Calculated properties

Crystal; Space group; Case; Method; Remark; Result
Ta2AgAl5; P4/mmm; -; DFT (r2SCAN); -; volume 16 Å³ per atom
Ra4Sr2Se3S3; C2; -; DFT (r2SCAN); -; volume 35 Å³ per atom
Cs2Ga2SeTe3; C2; -; SevenNet-l3i5 (machine-learned potential); -; volume 40 Å³ per atom
Ga3AlN2As2; R3m; same cell size and shape as Ga3AlN2P2; hybrid DFT (HSE06); -; calculated band gap 0.0 eV
AgYGaSn; Pmmm; -; r²SCAN+rVV10; -; formation energy from the elements -0.5 eV/atom
Zr2S; P63/mmc; -; DFT (LDA); -; lowest zone-centre optic mode frequency (negative when imaginary) 76.67 cm-1
RaAlInTe4; I222; -1.2% uniaxial strain along [100]; hybrid DFT (HSE06); without LO-TO splitting; highest phonon wavenumber at q = 0 (without LO–TO splitting) 316 cm-1
MgZrIrAl; F-43m; -; DFT (r2SCAN); -; "lowest zone-centre optic mode frequency (negative when imaginary) 150.8 cm-1; κ_l,avg (300 K) 7.145 W/mK; isotopically pure lattice thermal conductivity κ_pure at 300 K, averaged over x, y and z 7.243 W/mK"
HfNbCr4; F-43m; (110) biaxial strain, ε = -1.5%; DFT (PBEsol); without LO-TO splitting; highest phonon wavenumber at q = 0 (without LO–TO splitting) 409 cm-1
YPd; Cmcm; +2.4% uniaxial strain along [010]; MACE-MPA-0 (machine-learned potential); -; "strain energy per atom 2.802 meV atom⁻¹; longitudinal stress in uniaxial tension (+) or compression (−) 1.578 GPa"
MgGeN2; I-42d; (110) biaxial strain, ε = -1.2%; HSE06+BSE; -; index of refraction at 589 nm (excitons included) 2.319
SnSiO4; Cmmm; +1% biaxial strain in the (010) plane; WC; -; "strain energy per atom 4.387 meV atom⁻¹; ⟨σ_∥⟩ (tension positive) 6.721 GPa"